Computed values

Crystal	Symmetry	Case	Functional	Electron affinity (EA) [eV]
ordered Hg₀.₂₅Zn₀.₇₅Te (110) surface	Pmn2₁, no. 31	outermost layer ZnTe, subsurface Te, from the bulk band edges	DFT-HSE06	3.80
BiCu₂O₄ (110) surface	I4₁/a, no. 88	outermost layer half a plane of Bi, subsurface O, from the bulk band edges	DFT-r2SCAN	4.98
LaCuOTe (001) surface	P4/nmm, no. 129	outermost layer half a plane of Cu, subsurface Te, from the bulk band edges	DFT-HSE06	3.07
Ba₈Sb₄H₂O (001) surface	I4/mmm, no. 139	outermost layer Ba, subsurface Sb, from the bulk band edges	r2SCAN+rVV10	2.63
NaEu(C₂O₄)(SO₃)·3H₂O (01-1) surface	P-1, no. 2	outermost layer half a plane of H, subsurface H, from the bulk band edges	DFT-HSE06	4.87
Mg2TaN3	C2/m	(111) surface, ending in MgTaN2 over N, from the bulk band edges	DFT-r2SCAN	2.73
ZrMo₂O₈ (001) surface	C2/c, no. 15	outermost layer O, subsurface O and O, from the bulk band edges	DFT-r2SCAN	5.08
Nb3Se5Cl7	P21/m	(10-1) surface, ending in 3 Se over Cl, from the bulk band edges	r2SCAN+rVV10	4.39
Ba5Bi3O	I4/mcm	(101) surface, ending in half a plane of Ba over Bi, pattern: 1 of 2 that end so, from the bulk band edges	r2SCAN+rVV10	2.07
C₂H₁₀AlB₅N₂O₁₀ (010) surface	Pc, no. 7	outermost layer H (out of OH), subsurface O (out of OH) and H, from the bulk band edges	DFT-HSE06	1.17
Mg₂RuH₆ (331) surface	Fm-3m, no. 225	outermost layer 2 H (out of MgH₃), subsurface MgH (out of MgH₃) and Ru, from the bulk band edges	DFT-HSE06	2.38
double perovskite La₂MgPtO₆ (111) surface	-	outermost layer O, subsurface 3 O, from the bulk band edges	DFT-HSE06	2.43